compound  space group  method  result
AgPd(CO3)2  P-1  r2SCAN  m_e* at 11° from [11̄0] 4.7 m_e; effective mass of electrons (20° from the normal to the a–c plane) 11 m_e; m_e* at 14° from c 17 m_e
KLi₂RhF₆  C2/c, No. 15  r2SCAN  m_e* at 11° from [101̄] 2.8 m_e; electron effective mass along b 3.4 m_e; electron effective mass m_e* at 24° from the (001) normal 22 m_e
CaPtIrO₆  P3̄1c, No. 163  r2SCAN  ab-plane effective electron mass 5.0 m_e
Li3MnNbO6  C2  r2SCAN+U  m_n* at 12° to the bc-plane normal 2.4 m_e; electron effective mass along b 2.6 m_e; m_e* at 12° from c 6.5 m_e
Cu3Mg(OH)6Cl2  R-3m  r2SCAN  ab-plane effective electron mass 35 m_e
C₈H₆ClNO₃  P4₃, No. 78  r2SCAN+rVV10  ab-plane effective electron mass 2.4 m_e; m_e*[001] 5.7 m_e
Ba₂GaSe₄  P2₁/c, No. 14  r2SCAN+rVV10  electron effective mass along b 0.26 m_e; m_e* at 13° from [101̄] 4.7 m_e; m_e* at 12° from [101] 6.6 m_e
Sr₂ZnTeS₅  Cmc2₁, No. 36  r2SCAN  electron effective mass along a 0.16 m_e; m_e*[001] 0.58 m_e